FeAgLaCaO6 [P1, No. 1] | r2SCAN+U | calculated band gap: 0.4 eV
Sc2As [P-62m, No. 189] | r2SCAN | plasma frequency: 1.77 eV | rms Fermi velocity: 2.37 ×10⁵ m/s | resistivity times mean free path: 41.9 ×10⁻¹⁶ Ω m² | lowest plasma frequency: 1.31 eV | highest plasma frequency: 2.44 eV | resistivity times mean free path along best axis: 22.9 ×10⁻¹⁶ Ω m²
RbLiInBr3 [P21/m] | r2SCAN+rVV10 | electron mass (normal to the bc plane): 0.80 m_e | electron mass (along b): 1.1 m_e | electron mass (along c): 4.4 m_e
MnIrZn4 [Cmcm] | r2SCAN | states at the Fermi level per eV per atom of its element (Mn 3d): 0.31 | states at the Fermi level per eV per atom of its element (Ir 5d): 0.33 | states at the Fermi level per eV per atom of its element (Zn 3d): 0.006
AuNa2 [I4/mcm, No. 140] | r2SCAN | states at the Fermi level: 0.29 per eV per atom
Cu5As [P-62m] | r2SCAN | plasma frequency: 6.09 eV | rms Fermi velocity: 7.04 ×10⁵ m/s | resistivity times mean free path: 10.0 ×10⁻¹⁶ Ω m² | lowest plasma frequency: 5.64 eV | highest plasma frequency: 6.89 eV | resistivity times mean free path along best axis: 8.69 ×10⁻¹⁶ Ω m²
K3Sm2ErO6 [C2/m] | r2SCAN (remark: 4f levels left out) | energy above hull: 5 meV/atom | density: 5.69 g/cm³
AlPdNiHf [P-3m1, No. 164] | r2SCAN | elastic constant (C11): 259 GPa | elastic constant (C12): 131 GPa | elastic constant (C13): 116 GPa | elastic constant (C33): 253 GPa | elastic constant (C44): 60.1 GPa | elastic constant (C14): -13.5 GPa
C18H18N2O8 [P-1, No. 2] | r2SCAN+SOC | valence spin splitting: 0.00 meV | valence spin splitting coefficient α: 0.00 eV Å | conduction spin splitting: 0.00 meV | conduction spin splitting coefficient α: 0.00 eV Å
C14H14CoN8O2 [P21/c, No. 14] | HSE06 | calculated band gap: 2.6 eV
AlEu2H7 [C2/c, No. 15] | r2SCAN | formation energy: -0.5 eV/atom
Zr7Co2Pt2 [Imm2] | r2SCAN | states at the Fermi level: 0.97 per eV per atom
RbBaNpO4 [I4mm] | r2SCAN+U | mean Bader basin volume (Rb): 25.0 Å³ | mean Bader basin volume (Ba): 26.6 Å³ | mean Bader basin volume (Np): 14.9 Å³ | mean Bader basin volume (O): 16.2 Å³
InCu3Ba4 [Pmm2, No. 25] | r2SCAN | colour CIELAB (L*): 78 | colour CIELAB (a*): 0.00 | colour CIELAB (b*): 15 | colour CIELAB (C*): 15
LaIrZn2 [R3m] | r2SCAN | electrons per atom (filled shells, Zn 3d): 9.9 | band centre from the Fermi level (filled shells, Zn 3d): -7.44 eV
C6H4N2O7U [C2] | r2SCAN+rVV10 | formation energy: -1.0 eV/atom
ZnAgCa [C2/m, No. 12] | r2SCAN | width of hyperbolic range: 0.00 eV | mean interband ε2 from 800 to 2500 nm: 32
Y4CoSe3 [P2/c] | r2SCAN | mean Bader charge (Y): 1.68 e | mean Bader charge (Co): -2.28 e | mean Bader charge (Se): -1.48 e
Fe2CaBr8 [C2/m, No. 12] | r2SCAN+U+rVV10 | electron mass (along c): 5.3 m_e | electron mass (along b): 12 m_e
Sn4InAu3Ba2 [P-4m2, No. 115] | r2SCAN | volume: 27 Å³/atom
black dioptase (CuSiO3) [R-3] | r2SCAN | electron density of states mass: 11 m_e | effective density of conduction states at 300 K: 9.3e+20 per cm³ | distance to the next conduction band of its spin: 0.00 eV | hole mass: 12 m_e | hole density of states mass: 6.5 m_e | effective density of valence states at 300 K: 4.1e+20 per cm³
C8H12ClNO2 [Cc, No. 9] | r2SCAN+rVV10 | mean electron effective mass: 5.90 m_e
Sr5FeTi4O15 [C2/m] | r2SCAN+U | formation energy: -3.2 eV/atom
MnRb2O3 [Cmcm, No. 63] | r2SCAN+U | field gradient Vzz (Rb): -4.82 ×10²¹ V/m² | field gradient's asymmetry (Rb): 0.19 | quadrupole coupling size (Rb): 15.6 MHz | highest NQR line (Rb): 7.83 MHz | field gradient Vzz (Mn): 5.15 ×10²¹ V/m² | field gradient's asymmetry (Mn): 0.20
ZnPd9Nb2 [P4/mmm, No. 123] | r2SCAN | bulk modulus: 195 GPa
AlAg2La3 [P-3m1, No. 164] | r2SCAN | net magnetic moment: 0.0 μB/atom
HfAuB [Cmcm] | r2SCAN | quadrupole coupling size (B): 0.523 MHz | highest NQR line (B): 0.261 MHz
ZnPtZr4 [I422, No. 97] | r2SCAN | states at Fermi level with spin-orbit coupling: 0.97 per eV per atom | cohesive energy with spin-orbit coupling: 5.33 eV/atom
PtY6O12 [R-3, No. 148] | r2SCAN | magnetisation: 0.091 T | spin polarisation at Fermi level: -100 %
LaNpO2I2 [P4mm] | HSE06 | calculated band gap: 3.0 eV
FeFrS2 [C2/c, No. 15] | r2SCAN+rVV10 shifted to the HSE06 gap | onset of direct absorption at 1 per μm: 2.83 eV | calculated onset above band gap: 0.25 eV | onset of direct absorption at 10 per μm: 3.08 eV | direct absorption at 589 nm: 0.00 per μm | efficiency of an ideal solar cell 0.5 μm thick by direct absorption: 5.8 %
Ir3Y2Ge5 [Cmc21, No. 36] | r2SCAN | volume: 18 Å³/atom